First-principles data

PET-OMat-S (machine-learned potential) run on SnCdSSe in Pmm2 finished: lowest zone-centre optic mode frequency (negative when imaginary) = 32.70 cm⁻¹
PET-OMat-S (machine-learned potential) run on IrCoAgAl in F-43m finished: lowest zone-centre optic mode frequency (negative when imaginary) = 128.6 cm⁻¹
PET-OMAD-S+D3(BJ) (machine-learned potential) run on silica (SiO2) in Fd-3m, (111) plane strained biaxially by +1% finished: lowest zone-centre optic mode frequency (negative when imaginary) = -72.48 cm⁻¹
EAM (force field) run on Ni2AuAg in Pmm2 finished: lowest zone-centre optic mode frequency (negative when imaginary) = 67.96 cm⁻¹
r²SCAN run on Al4SbP3 in P-43m, +2% uniaxial strain along [001] finished: lowest zone-centre optic mode frequency (negative when imaginary) = 110.5 cm⁻¹
MACE-MPA-0 (machine-learned potential) run on Ba2SbTaO6 in P4/mmm finished: lowest zone-centre optic mode frequency (negative when imaginary) = -149.9 cm⁻¹
PET-OMAD-S (machine-learned potential) run on Pt5Pd3Si8 in Pm finished: lowest zone-centre optic mode frequency (negative when imaginary) = 35.99 cm⁻¹
r²SCAN run on InSbNAs in P3m1 finished: lowest zone-centre optic mode frequency (negative when imaginary) = 70.40 cm⁻¹
GFN1-xTB (tight binding) run on ordered W0.75Mo0.25S2 in P-6m2, uniaxial strain ∥ [1-100]: +0.5% finished: lowest zone-centre optic mode frequency (negative when imaginary) = 14.66 cm⁻¹
r²SCAN run on osmium trioxide (OsO3) in Pm-3m finished: lowest zone-centre optic mode frequency (negative when imaginary) = 329.6 cm⁻¹
PBE+rVV10L run on MoSSe, 2D sheet finished: lowest zone-centre optic mode frequency (negative when imaginary) = 201.2 cm⁻¹
r²SCAN run on half-Heusler yttrium platinum bismuthide, (111) plane strained biaxially by -4.5% finished: lowest zone-centre optic mode frequency (negative when imaginary) = 108.3 cm⁻¹
GGA-PBEsol run on K2PtC2 in P-3m1, +4.5% biaxial strain in the (11-20) plane, other dimensions held finished: lowest zone-centre optic mode frequency (negative when imaginary) = 49.78 cm⁻¹
SevenNet-0 (machine-learned potential) run on LaYTi2O6 in P4/mmm finished: lowest zone-centre optic mode frequency (negative when imaginary) = -237.5 cm⁻¹
GGA-PBE run on rock salt titanium carbide in Fm-3m, uniaxial strain ∥ [001]: -2% finished: lowest zone-centre optic mode frequency (negative when imaginary) = 505.8 cm⁻¹
PET-OMat-S (machine-learned potential) run on ordered HgS0.5Se0.5 in P3m1, (0001) plane strained biaxially by -1.5% finished: lowest zone-centre optic mode frequency (negative when imaginary) = 23.91 cm⁻¹
MACE-MPA-0+D3(BJ) (machine-learned potential) run on BiSbTe2 in P3m1 finished: lowest zone-centre optic mode frequency (negative when imaginary) = 21.39 cm⁻¹
GGA-PBEsol run on CaZrO2Se in P4/mmm finished: lowest zone-centre optic mode frequency (negative when imaginary) = -226.0 cm⁻¹, mean clamped-ion dielectric constant = 6.146, long-wavelength refractive index n_∞ averaged over polarisation directions = 2.479, Δn (n_e − n_o) = 0.040
GGA-PBE run on wurtzite AlN in P63mc, +1% uniaxial strain along [11-20] finished: lowest zone-centre optic mode frequency (negative when imaginary) = 236.9 cm⁻¹
GGA-PBE run on LiNiAl2 in Fm-3m, pressure: 8 GPa finished: lowest zone-centre optic mode frequency (negative when imaginary) = 246.4 cm⁻¹
PET-OMat-S (machine-learned potential) run on Ni6CSi2 in P-62m finished: lowest zone-centre optic mode frequency (negative when imaginary) = 142.2 cm⁻¹
MACE-MPA-0 (machine-learned potential) run on ordered Ge0.75Si0.25 in P3m1 finished: lowest zone-centre optic mode frequency (negative when imaginary) = 61.42 cm⁻¹
MACE-MPA-0 (machine-learned potential) run on RhAl3 in Pm-3m finished: lowest zone-centre optic mode frequency (negative when imaginary) = 129.2 cm⁻¹
r²SCAN run on LiH2OCl in Cmcm, (100) plane strained biaxially by -0.75% finished: lowest zone-centre optic mode frequency (negative when imaginary) = 97.98 cm⁻¹